Simulation summary

- hexagonal YSiGe (space group P-6m2), P-6m2 ordering, 33% unlike pairs: HSE06 (remark: doubtful: it includes the strain energy of another functional's geometry) energy difference ΔE with respect to the P6/mmm ordered configuration 0.734 meV atom⁻¹